First-principles data

When the Cs-Mg-Cd-Sn compound Cs4MgCdSn2 (C2/m, No. 12) is calculated with PBEsol, the formation energy is -0.21 eV/atom.
We ran PBEsol on cubic double perovskite Pb2ScTaO6 and found that its formation energy is -2.42 eV/atom.